{"formula": "orthorhombic SrPdZn2In", "sg": "Imm2", "xc": "MACE-MPA-0 (machine-learned potential)", "modulus of rigidity (Hill average) [GPa]": 16.75, "Young's modulus (Voigt–Reuss–Hill average) [GPa]": 44.60, "Hill-averaged Poisson ratio": 0.332, "longitudinal wave speed cL in a polycrystal [km s⁻¹]": 3.199, "aggregate shear-wave velocity VS [km s⁻¹]": 1.606, "Debye temperature from elastic constants [K]": 190.0}
{"formula": "monoclinic InGa3S4", "sg": "Pm", "xc": "DFT-PBEsol", "modulus of rigidity (Hill average) [GPa]": 24.66, "Young's modulus (Voigt–Reuss–Hill average) [GPa]": 59.03, "largest normal-mode wavenumber at the simulation cell's Brillouin-zone center [cm-1]": 373.1, "ΔH_mix relative to InS (Pnnm) and GaS (Pnnm) [meV/atom]": 9.734, "Hill-averaged Poisson ratio": 0.197, "longitudinal wave speed cL in a polycrystal [km s⁻¹]": 3.800}